Simulation summary

SiO2 (amorphous, dried, strained and exposed Si, free OH: 1.4/nm²), Si atom (in C3H7Cl2Si; bonded to C and 2 Cl, and to O of the surface) of reacted Si(nPr)Cl3 (split into C3H7Cl2Si (on O) and Cl (on Si)), adsorption density 0.69 nm⁻² / r2SCAN ΔSCF on r2SCAN+rVV10 geometries (remark: not checked against measurements; one small patch, and a learned potential made the glass; the surface is metastable, as it has a lower form; other products may be lower) / core-level Si 2p3/2 binding-energy shift (relative to Si bonded to C and 3 Cl in gaseous Si(nPr)Cl3) -0.56 eV / initial-state part of the Si 2p3/2 shift (relative to Si bonded to C and 3 Cl in gaseous Si(nPr)Cl3) -0.02 eV / final-state (screening) part of the Si 2p3/2 shift (relative to Si bonded to C and 3 Cl in gaseous Si(nPr)Cl3) -0.54 eV